Simulation summary

clean Cu(111) single-crystal surface, ordered monolayer of the alkyne C8H6 (R-C≡CH → RCC* + ½ H2, R = phenyl) by BEEF-vdW on rev-vdW-DF2 geometries (remark: not checked against measurements; a small difference, which magnifies errors) → incremental reaction energy per added molecule (3.64 → 4.55 nm⁻², negative if exothermic) -0.4 eV, incremental reaction energy per added molecule (4.55 → 5.21 nm⁻², negative if exothermic) 0.9 eV